gaseous InCl2(NHtBu), name: (tert-butylamido)dichloroindium; ωB97X-D3(BJ); zero-point vibrational energy (ZPVE) 3.831 eV
gaseous TaCl5(NHMe2)⁻, doublet, anion of: pentachloro(dimethylamine)tantalum; ωB97X-D3(BJ); zero-point vibrational energy (ZPVE) 2.793 eV
gaseous Hdmap, name: 1-dimethylamino-2-propanol; ωB97X-D3(BJ); zero-point vibrational energy (ZPVE) 4.999 eV
gaseous TaCl3I⁻, triplet, anion of: trichloroiodotantalum; ωB97X-D3(BJ); zero-point vibrational energy (ZPVE) 0.094 eV; lowest vibrational frequency in the harmonic approximation 32 1/cm; largest harmonic wavenumber 343 1/cm